According to r²SCAN, Pd2La3 in No. 12 has a shear modulus of 16 GPa and a Young's modulus of 43 GPa.
According to r²SCAN, Zr2GaSbTe2 in No. 115 has a shear modulus of 59 GPa and a Young's modulus of 146 GPa.
At the r²SCAN level, Ir2ThAs in No. 63 shows a shear modulus of 57 GPa and a Young's modulus of 156 GPa.
At the GGA-PBEsol level, Hf4RbN5 in No. 166 shows a shear modulus of 104 GPa and a Young's modulus of 260 GPa.
At the r²SCAN level, LaHgSn2P2 in P-3m1 shows a shear modulus of 11 GPa and a Young's modulus of 31 GPa.
At the r²SCAN level, La3KTe4 in No. 166 shows a shear modulus of 19 GPa and a Young's modulus of 49 GPa.
At the r²SCAN level, Re23Ti3Si3 in No. 8 shows a shear modulus of 107 GPa and a Young's modulus of 290 GPa.
At the r²SCAN+U level, V6CdPbTl4O24 in No. 12 shows a shear modulus of 31 GPa and a Young's modulus of 82 GPa.
According to r²SCAN+U, SrBi2O4 in C2/m has a shear modulus of 15 GPa and a Young's modulus of 37 GPa.
At the r²SCAN+U level, perovskite CdVO3 in Pnma shows a shear modulus of 93 GPa and a Young's modulus of 242 GPa.
At the r²SCAN level, InPt2Pa in No. 11 shows a shear modulus of 31 GPa and a Young's modulus of 84 GPa.
According to r²SCAN+U, Ti2Ac2O7 in No. 227 has a shear modulus of 85 GPa and a Young's modulus of 219 GPa.